DFT results

Sc4SiSe3(100) surface [I4/mmm], 13.5-Å-thick slab
functional: DFT-r2SCAN
avg. NN distance r_NN: 2.658 angstrom
slab thickness between the outermost nuclei: 11.26 angstrom
shortest interatomic distance: 2.550 angstrom

BaCeN2(11-20) surface [P63/mmc], 7.3-Å-thick slab
functional: DFT-HSE06
avg. NN distance r_NN: 2.293 angstrom
slab thickness between the outermost nuclei: 6.316 angstrom
shortest interatomic distance: 2.144 angstrom

Sc5Fe [C2/m], (110) surface, 12.2 Å film
functional: DFT-r2SCAN
avg. NN distance r_NN: 2.596 angstrom
slab thickness between the outermost nuclei: 11.51 angstrom
shortest interatomic distance: 2.121 angstrom

WIr2In(110) surface [P4/mmm], 8.1-Å-thick slab
functional: DFT-r2SCAN
avg. NN distance r_NN: 2.665 angstrom
slab thickness between the outermost nuclei: 7.197 angstrom
shortest interatomic distance: 2.552 angstrom

Zr8Pt2In3Ga3 [I4/mmm]
functional: DFT-r2SCAN
remark: doubtful: the cells may differ in a second way, such as a distortion that only some of them made, so their differences needn't come from the stated change
avg. NN distance r_NN: 2.968 angstrom

MgCu2In, thin (110)-oriented layer, ~11 Å thick, outermost Cu replaced by Ag
functional: DFT-PBEsol
avg. NN distance r_NN: 2.702 angstrom
thickness between the outermost atoms: 9.462 angstrom
separation between a replacement atom and the closest atom in the rest of the thin film: 2.692 angstrom

Mg2LaAu4Zn(11-20) surface [R-3m], 4.5-Å-thick slab
functional: DFT-r2SCAN
avg. NN distance r_NN: 2.734 angstrom
slab thickness between the outermost nuclei: 3.105 angstrom
shortest interatomic distance: 2.674 angstrom

Zr4RuRh(110) surface [P4/mmm], 4.6-Å-thick slab
functional: DFT-r2SCAN
avg. NN distance r_NN: 2.601 angstrom
slab thickness between the outermost nuclei: 2.260 angstrom
shortest interatomic distance: 2.584 angstrom

CaMgSi2P4(100) surface [I-4], 9.5-Å-thick slab
functional: DFT-PBEsol
avg. NN distance r_NN: 2.318 angstrom
slab thickness between the outermost nuclei: 9.415 angstrom
shortest interatomic distance: 2.167 angstrom

SrScCuTe3(110) surface [Cmcm], 8.0-Å-thick slab
functional: DFT-HSE06
avg. NN distance r_NN: 2.721 angstrom
slab thickness between the outermost nuclei: 7.058 angstrom
shortest interatomic distance: 2.528 angstrom

CuGaOS(001) surface [P21/c], 8.8-Å-thick slab
functional: DFT-HSE06
avg. NN distance r_NN: 2.016 angstrom
slab thickness between the outermost nuclei: 9.353 angstrom
shortest interatomic distance: 1.768 angstrom

LaCoAl [Pbcm], (100) surface, 5.6 Å film
functional: DFT-r2SCAN
avg. NN distance r_NN: 2.464 angstrom
slab thickness between the outermost nuclei: 3.975 angstrom
shortest interatomic distance: 2.429 angstrom

Pd2Ga2Al(11-20) surface [P-3m1], 8.4-Å-thick slab
functional: DFT-r2SCAN
avg. NN distance r_NN: 2.521 angstrom
slab thickness between the outermost nuclei: 6.386 angstrom
shortest interatomic distance: 2.506 angstrom

WMoIrAg(010) surface [Pmm2], 11.2-Å-thick slab
functional: DFT-r2SCAN
avg. NN distance r_NN: 2.661 angstrom
slab thickness between the outermost nuclei: 9.336 angstrom
shortest interatomic distance: 2.563 angstrom

Mg2HgS3(010) surface [Fdd2], 18.2-Å-thick slab
functional: DFT-HSE06
avg. NN distance r_NN: 2.439 angstrom
slab thickness between the outermost nuclei: 16.39 angstrom
shortest interatomic distance: 2.364 angstrom

MgZn4S3Te2(11-20) surface [R3m], 6.0-Å-thick slab
functional: DFT-HSE06
avg. NN distance r_NN: 2.403 angstrom
slab thickness between the outermost nuclei: 5.025 angstrom
shortest interatomic distance: 2.264 angstrom